Mo4SeS5Te2, 2D sheet | RPBE (remark: doubtful) | electron affinity: 3.94 eV
LiAuO [I4/mmm], (100) surface plane, t_film = 4.6 Å | r²SCAN+SOC (remark: doubtful: it includes the strain energy of another functional's geometry) | surface energy γ: 1.73 J m⁻²
ordered PbTe0.25S0.75 [Pm-3m] | PBEsol (remark: doubtful: the cell and its end members may not have kept one structure) | alloy formation enthalpy from the Fm-3m parent compounds PbTe and PbS: 72.56 meV/atom
GaSe [P-6m2], sheet, 2 layers | PET-MAD-S 1.6+D3(BJ) (machine-learned potential) | cleavage energy: 0.31 J m⁻²
PdTiMoS6 [Cm], Sb substituting for S (site 1 of 6), 1 in 30 | PBE+D3(BJ) | near-Fermi-level density of states (DOS, window half-width ≈ 0.4 eV): 0.299 states/eV per atom
YMn6Sn2Si2Ge2 [P6/mmm] | MACE-MPA-0 (machine-learned potential) | formation energy: -0.27 eV per atom
Ti3CN2 [P-3m1], P at the N position (P_N), 25% P substitution | PBE | near-Fermi-level density of states (DOS, window half-width ≈ 0.4 eV): 0.415 states/eV per atom
W2MoSi3Ge3 [C2] | PBEsol | formation energy: -0.21 eV per atom
ordered Hf0.75Zr0.25O2 [P-42m] | PBEsol | formation energy: -3.52 eV per atom
FePtNi [P3m1], (11-20) surface plane, t_film = 4.0 Å | PBEsol | workfunction: 4.83 eV
ferroelectric lithium metaniobate [R3c], (11-20) surface plane, t_film = 7.7 Å | PBEsol | VBM depth below vacuum: 7.21 eV
Ga3Sb2P [Imm2], (010) surface plane, t_film = 18.7 Å | HSE06@PBE | computed direct band gap: 0.916 eV
YAs, (001) film, about 12 Å thick | PBE | cell length a: 4.120 Å | mean nearest-neighbor separation: 2.871 Å | z_max − z_min of the atomic positions: 8.887 Å
LuNi2B2C (lutetium nickel borocarbide) [I4/mmm] | MACE-MPA-0 (machine-learned potential) | formation energy: -0.54 eV per atom
ordered In0.5Al0.5Sb [R3m], Sn at the Sb position (Sn_Sb) (next to 3 Al and 1 In), 1 out of 14 | PBEsol+D3(BJ) (remark: doubtful: it includes the strain energy of another functional's geometry) | ΔE_sub: 0.77 eV
Cu2HgSnS4 [I-42m] | PBE+D3(BJ) | computed highest occupied to lowest unoccupied eigenvalue gap: 0.019 eV
Sn4Si4C5Ge3 [Pm] | r2SCAN | volume: 17.0 Å³ per atom
Ga2AlP3 [P3m1] | HSE03 | computed maximum bandgap in the neighbourhood of the Fermi energy: 2.010 eV | computed highest occupied to lowest unoccupied eigenvalue gap: 2.010 eV
ordered CrBr0.5Cl2.5, 2D sheet | PW91 | computed bandgap energy: 1.66 eV
HfS2 (hafnium(IV) sulfide), 2D sheet | PBEsol | mean in-plane stiffness (2D Young's modulus): 82.41 N/m
SiO2 (silicon(IV) oxide), (001)-oriented film, thickness t ≈ 9 Å | PBE+D4 | electron affinity: 4.62 eV
ordered Cd0.75Zn0.25Te [P-43m], neutral Cd on the Zn site (Cd_Zn), 32-atom simulation cell, with respect to the elemental phases | PET-OMAD-S (machine-learned potential) | defect formation enthalpy ΔHf: 0.02 eV
AgAl3 [Cmmm], In at the Al position (In_Al) (next to 4 Ag and 8 Al), 1 out of 24 | PBEsol | near-Fermi-level density of states (DOS, window half-width ≈ 0.4 eV): 0.340 states/eV per atom
CdZn2Se3 [P3m1], (11-20) surface, 6.2 Å film | PET-OMAD-S (machine-learned potential) | surface energy γ: 0.37 J m⁻²